Simulation summary

At the HSE level, the neutral copper interstitial in rhombohedral CdSn3Se4 (space group R-3m) (32-atom cell) shows a calculated ε(lowest unoccupied) − ε(highest occupied) of 0.000 eV.